We ran N12 on intermetallic CdFeRh4Al2 (P4/mmm) and found that its formation energy per atom is -0.54 eV atom⁻¹.

When YCuO3 (R-3c) (-0.8% biaxial strain in the (0001) plane) is calculated with hybrid DFT (HSE06), the calculated band gap is 0.00 eV.